RPBE on rescaled r²SCAN geometries run on an extra Cl atom in amorphous Ta50Si20N30, in one cell, at the most stable site, with nearby atoms Ta 2.48, Ta 2.48, Ta 2.55, N 2.75, N 2.78, N 2.81, Ta 2.89, Ta 3.04 Å away, without zero-point energy (remark: not checked against measurements; a site's energy may be too low, if the glass itself settled; a most stable site has a host atom moved to another place, and a lower one may have been missed; a learned potential made the glass) finished: solution energy at the most stable site (per atom, from Cl2 gas) = 0.57 eV